Simulation summary

At the DFT-PBEsol level, Pu3Sn (P4mm) (+0.5% biaxial strain in the (100) plane) shows a net magnetic moment μ of 0.00 μB/atom.
According to DFT-r2SCAN, MnCo2Ga3 (P4/mmm) has a net magnetic moment μ of 0.44 μB/atom.
At the DFT-r2SCAN level, TiCo2Al2 (R3m) (-3% uniaxial strain along [0001], other dimensions held) shows a net magnetic moment μ of 0.35 μB/atom.
At the vdW-DF-cx level, Co3Pt4Cu (P4/mmm) shows a net magnetic moment μ of 0.87 μB/atom.
At the rMS-RPBEl level, FeCo2In (P4/mmm) shows a net magnetic moment μ of 1.29 μB/atom.
At the LDA (VWN) level, NbMnRuGa (F-43m) (-4.5% biaxial strain in the (001) plane) shows a net magnetic moment μ of 0.15 μB/atom.
At the DFT (LDA) level, CoPd (Pmma) shows a net magnetic moment μ of 1.10 μB/atom. Experimentally, CoPd (Fm-3m) has a saturation moment per atom of 1.16 μB (extrapolated to 0 K and infinite field, magnetic induction).
At the DFT-r2SCAN level, MoPO5 (C2/c) (at 6 GPa) shows a net magnetic moment μ of 0.14 μB/atom.
At the DFT (LDA) level, UPtIn (P-62m) shows a net magnetic moment μ of 0.69 μB/atom. Experimentally, it has a saturation moment per atom of 0.0833 μB (Fe2P type, polycrystal, 4.2 K, spontaneous moment).
At the DFT-r2SCAN level, Cs4RuO4 (C2/m) shows a net magnetic moment μ of 0.22 μB/atom.
At the DFT (LDA) level, Y2Ni3MnGe4 (P-4m2) (-2.4% biaxial strain in the (001) plane) shows a net magnetic moment μ of 0.23 μB/atom.
According to BEEF-vdW, Mg2MnSe3 (Imm2) has a net magnetic moment μ of 0.83 μB/atom.
At the r2SCANh level, LiUO3 (R-3c) shows a net magnetic moment μ of 0.20 μB/atom.
According to HISS, Ag2NiGeSe4 (I-4) (spins alternating (001) planes) has a net magnetic moment μ of 0.00 μB/atom.
According to rev-vdW-DF2, CrPTe3 (C2/m) (+1% biaxial strain in the (001) plane) has a net magnetic moment μ of 0.54 μB/atom.
According to DFT-PBEsol, Pb2FeTaO6 (Pmm2) (-1% uniaxial strain along [001]) (remark: not the ground state) has a net magnetic moment μ of 0.38 μB/atom.
According to DFT-r2SCAN, YUO4 (P4/mmm) (+1.6% biaxial strain in the (001) plane) has a net magnetic moment μ of 0.17 μB/atom.
At the MS1 level, CdMn2O4 (cadmium manganite) (Imma) shows a net magnetic moment μ of 0.29 μB/atom.
At the DFT-PBEsol level, ScFeSb (P63mc) (spins alternating (0001) planes) shows a net magnetic moment μ of 0.00 μB/atom.
According to DFT-r2SCAN, Co4PtPdNi2 (Cmmm) (at 10 GPa) has a net magnetic moment μ of 1.25 μB/atom.
At the DFT-PBEsol level, Cr4Al11 (P-1) (at 8 GPa) (remark: doubtful: the cells may differ in a second way, such as a distortion that only some of them made, so their differences needn't come from the stated change) shows a net magnetic moment μ of 0.00 μB/atom.
At the DFT-PBEsol level, V2Ti4C3N3 (P3m1) (remark: doubtful: two programs disagree under PBEsol) shows a net magnetic moment μ of 0.14 μB/atom.
At the r2SCAN+rVV10 level, ScInGaTiO6 (R3) (on the lattice of ScInGaCrO6) shows a net magnetic moment μ of 0.10 μB/atom.
At the WC level, LaMnIn5 (P4/mmm) (+1% biaxial strain in the (100) plane) shows a net magnetic moment μ of 0.39 μB/atom.